Simulation summary

[DFT-PBEsol] Sn₂Cu₃Pd₃ (space group Pmm2, no. 25), neutral Pd antisite on the Cu site (PdCu) (site 1 of 2), 32 atoms/cell: near-Fermi-level density of states (DOS, window half-width ≈ 0.4 eV) = 0.369 states/eV per atom
[DFT-PBEsol] PdPt₁₄W (space group P4/mmm, no. 123), neutral W antisite on the Pt site (WPt) (site 2 of 5), 32 atoms/cell: near-Fermi-level density of states (DOS, window half-width ≈ 0.4 eV) = 1.122 states/eV per atom
[DFT-HSE06] CoFe₆ (space group R-3m, no. 166), neutral C in an interstitial position (Cᵢ), 28 atoms/cell: near-Fermi-level density of states (DOS, window half-width ≈ 0.4 eV) = 0.310 states/eV per atom, spin polarization ratio near the Fermi energy = -36.64 %, total spin magnetic moment of the cell = 72.13 Bohr magnetons, max. atomic spin moment ms = 3.054 Bohr magnetons
[DFT (LDA)] Zr₃N₂S (space group P6₃/mmc, no. 194), C atom occupying a S lattice site (CS), 1 in every 6 substituted: near-Fermi-level density of states (DOS, window half-width ≈ 0.4 eV) = 0.364 states/eV per atom
[DFT-HSE06] ordered YTe₀.₅S₀.₅ (space group P6₃/mmc, no. 194): near-Fermi-level density of states (DOS, window half-width ≈ 0.4 eV) = 0.269 states/eV per atom
[LAK] ZnSnGe₂O₆ (space group R3, no. 146): near-Fermi-level density of states (DOS, window half-width ≈ 0.4 eV) = 0.110 states/eV per atom
[OFR2] GaTi₂N (space group P6₃/mmc, no. 194): near-Fermi-level density of states (DOS, window half-width ≈ 0.4 eV) = 0.432 states/eV per atom
[DFT-PBEsol] ZrSe (space group P6₃/mmc, no. 194): near-Fermi-level density of states (DOS, window half-width ≈ 0.4 eV) = 0.369 states/eV per atom, GH = 79.67 GPa, E_Hill = 198.6 GPa, elastic modulus C11 = 182.5 GPa, elastic modulus C12 = 92.55 GPa, elastic modulus C13 = 94.86 GPa
[DFT-r2SCAN] W (space group Im-3m), Bi substituting for W, 1 in 32: near-Fermi-level density of states (DOS, window half-width ≈ 0.4 eV) = 0.446 states/eV per atom
[r2SCAN+SOC] ScMoB2 (space group Amm2), neutral B vacancy (8-fold site), 28-atom cell: near-Fermi-level density of states (DOS, window half-width ≈ 0.4 eV) = 0.446 states/eV per atom
[MS-B86bl] Hf₃CaN₄ (space group P6₃/mmc, no. 194), neutral Ca-site vacancy (VCa), 48 atoms/cell: near-Fermi-level density of states (DOS, window half-width ≈ 0.4 eV) = 0.204 states/eV per atom
[DFT-HSE06] Al₁₅Rh₁₆Sb (space group Fm-3m, no. 225): near-Fermi-level density of states (DOS, window half-width ≈ 0.4 eV) = 0.352 states/eV per atom
[HSE06+D3(BJ)] ordered Hf₀.₇₅Zr₀.₂₅Se₁.₇₅Te₀.₂₅ (space group P3m1, no. 156), Br atom occupying a Se lattice site (BrSe) (site 5 of 7), 1 in every 21 substituted: near-Fermi-level density of states (DOS, window half-width ≈ 0.4 eV) = 0.204 states/eV per atom
[DFT-HSE06] Hf2ZrW3N6 (space group P3): near-Fermi-level density of states (DOS, window half-width ≈ 0.4 eV) = 0.109 states/eV per atom
[DFT-PBEsol] ordered In₁.₅Ga₀.₅SbBi (space group C2, no. 5): near-Fermi-level density of states (DOS, window half-width ≈ 0.4 eV) = 0.076 states/eV per atom, alloy formation enthalpy from the I-42d parent compounds In₂SbBi and Ga₂SbBi = 4.278 meV atom⁻¹
[optB88-vdW] SnYLa₂ (space group P4/mmm, no. 123), neutral Y antisite on the Sn site (YSn), 32 atoms/cell: near-Fermi-level density of states (DOS, window half-width ≈ 0.4 eV) = 1.193 states/eV per atom
[DFT-r2SCAN] ordered Ta₀.₅Nb₀.₅CuAl (space group Amm2, no. 38), neutral Al antisite on the Cu site (AlCu) (site 2 of 3), 36 atoms/cell: near-Fermi-level density of states (DOS, window half-width ≈ 0.4 eV) = 0.534 states/eV per atom
[DFT-HSE06] Zr2Ru3PdSi3 (space group Amm2), neutral Ru vacancy (site 2 of 2), 36-atom cell: near-Fermi-level density of states (DOS, window half-width ≈ 0.4 eV) = 0.353 states/eV per atom
[mBEEF] GaCu₂Ti (space group Fm-3m, no. 225), Zn atom occupying a Cu lattice site (ZnCu), 1 in every 16 substituted: near-Fermi-level density of states (DOS, window half-width ≈ 0.4 eV) = 0.411 states/eV per atom
[DFT-r2SCAN] FeCo4Ga3 (space group P4/mmm), Cu substituting for Fe, 1 in 4 (remark: doubtful): near-Fermi-level density of states (DOS, window half-width ≈ 0.4 eV) = 0.466 states/eV per atom, spin polarization ratio near the Fermi energy = -18.62 %, total spin magnetic moment of the cell = 14.62 Bohr magnetons, max. atomic spin moment ms = 3.073 Bohr magnetons
[r2SCAN+SOC] Al₇Ag₅Sr (space group Imm2, no. 44), Pd atom occupying an Ag lattice site (PdAg) (12-fold site), 10% Pd substitution: near-Fermi-level density of states (DOS, window half-width ≈ 0.4 eV) = 0.254 states/eV per atom
[r2SCAN+rVV10] V2Mn3CoSi2 (space group R3m), Pt substituting for Co, 1 in 4: near-Fermi-level density of states (DOS, window half-width ≈ 0.4 eV) = 0.491 states/eV per atom
[DFT-PBEsol] Hf2NiSi2 (space group P4/mbm): near-Fermi-level density of states (DOS, window half-width ≈ 0.4 eV) = 0.393 states/eV per atom
[r2SCAN+SOC] TaIr (space group Pmma), V substituting for Ir (site 2 of 2), 8.33% V: near-Fermi-level density of states (DOS, window half-width ≈ 0.4 eV) = 0.718 states/eV per atom